[r²SCAN] Y2CoAl4Si2 [I4/mmm]: real part of the relative permittivity at 633 nm = 7.6, optical dielectric constant (imaginary part, 633 nm) = 18
[r²SCAN] tetragonal YIrAl5 [P4/mmm]: real part of the relative permittivity at 633 nm = 1.3, optical dielectric constant (imaginary part, 633 nm) = 19
[r²SCAN] CaAs2 [Cmcm]: real part of the relative permittivity at 633 nm = -4.1, optical dielectric constant (imaginary part, 633 nm) = 7.9
[r²SCAN] tetragonal AgGaAl [I4mm]: real part of the relative permittivity at 633 nm = -31, optical dielectric constant (imaginary part, 633 nm) = 23